Within transition-state theory on HSE06-D3(BJ)//r²SCAN+rVV10, the reaction O-H* + O-Sn(OH)3* → (O)2Sn(OH)2* + H2O (condensation; following O-H* + SnCl4 → O-SnCl3* + HCl and then O-SnCl3* + H2O → O-SnCl2(OH)* + HCl and then O-SnCl2(OH)* + H2O → O-SnCl(OH)2* + HCl and then O-SnCl(OH)2* + H2O → O-Sn(OH)3* + HCl; the grafted Sn is bonded to one O and one OH of the surface) on OH-covered a-SiO2 with 4.1 OH sites per nm² (1.45 nm² cell) (remark: not checked against measurements; one patch of a glass that a learned potential made; the products lie above the transition state) is found to have a log10 of the first-order rate constant for barrier crossing in 1/s at 100 °C of 8.6, a log10 of the first-order rate constant for barrier crossing in 1/s at 200 °C of 9.4, a log10 of the first-order rate constant for barrier crossing in 1/s at 300 °C of 9.9 and a log10 of the first-order rate constant for barrier crossing in 1/s at 400 °C of 10.2.